clean InN(0001)-(2×2) surface with In adatoms, reaction Ga(C2H5)3(g) → Ga(C2H5)2* + C2H5* (dissociative adsorption; Ga(C2H5)2 goes to the In adatom and C2H5 to the In rest atom) at an adatom and the nearest rest atom (bare In and bare In), 1.30 nm² supercell
functional: r²SCAN+rVV10
d(Ga–In) at the TS (bond formed): 2.81 Å
d(C–In) at the TS (bond formed): 2.39 Å
d(Ga–C) at the TS (bond cleaved): 2.26 Å
lower bound on the magnitude of the imaginary frequency at the transition state: 389 cm⁻¹